Calculated properties

crystal; symmetry; functional; net magnetization [μ_B/atom]
tetragonal N2O14Se3Zr10; I-4m2, #119; r2SCAN+rVV10; 0.00